| crystal | space group | system | theory | remark | result |
|---|---|---|---|---|---|
| Mo | No. 229 | F_Mo–F_Mo pair (both F atoms off-center), 108-site supercell, 2.30 Å apart on lattice sites 3.15 Å apart, 2 shared host neighbours, one F beside 4 Mo, the other beside 5 Mo | RPBE on rescaled r²SCAN geometries | the same calculation in r2SCAN missed its lab check on indium's pairs in Cu and Ag; may include binding to the vacancy beside F; the interaction reaches far, so further shells and periodic images may matter | binding energy (positive if they attract) 1.401 eV |
| Al | No. 225 | Mn_Al + O_i defect complex, 108-site supercell, pair separation 4.35 Å, 1 common host neighbor, O coordinated by 4 Al | RPBE on rescaled r²SCAN geometries | not checked against measurements; may not be converged with the k-mesh | binding energy (positive if they attract) 0.026 eV |
| Ru | No. 194 | Cl-N complex (off-center substitutional Cl at the Ru site, interstitial N), pair at 2.50 Å in a cell of 96 lattice sites, no bridging host atoms, 3 Ru in the first shell of Cl, 5 in that of N | r2SCAN meta-GGA | not checked against measurements; may include binding to the vacancy beside Cl; the interaction reaches far, so further shells and periodic images may matter | binding energy (positive if they attract) 1.074 eV |
| one Zr atom on free-standing monolayer 1T-HfS2 with one S vacancy in the upper face | - | - | rev-vdW-DF2 on r²SCAN+rVV10 geometries | the same calculation in r2SCAN+rVV10 missed its lab check; a site away from the opening is lower | binding energy (at its deepest site, against the free atom, positive if bound) 5.73 eV; energy relative to an adatom on the pristine sheet (at its deepest site) -0.34 eV |
| isolated Cs atom on substrate-free 1T-PtS$_{2}$ single layer with a cross-layer S vacancy pair on nearest-neighbour top and bottom sites | - | - | RPBE on r²SCAN+rVV10 geometries | the same calculation in r2SCAN+rVV10 missed its lab check; the empty opening is metastable | binding energy (at its deepest site, against the free atom, positive if bound) 2.79 eV; energy relative to the free atom (at the transition state for passing through) 2.29 eV; energy relative to an adatom on the pristine sheet (at its deepest site) -1.02 eV; energy relative to an adatom on the pristine sheet (at the transition state for passing through) 4.06 eV |
| NiAl | No. 221 | Si–O complex, with Si substituting for Al and O sitting off-center in the Ni vacancy,, structure type: CsCl, supercell size: 108 sites | r2SCAN meta-GGA | not checked against measurements; may include binding to the vacancy beside O | binding energy (of the most stable configuration found, positive if they attract) 0.055 eV |
| Rh | Fm-3m | C-H pair (interstitial C and interstitial H), 108-site supercell, 2.77 Å apart, sharing 2 host neighbours, C beside 6 Rh, H beside 6 Rh | r2SCAN meta-GGA | not checked against measurements | binding energy (positive if they attract) -0.021 eV |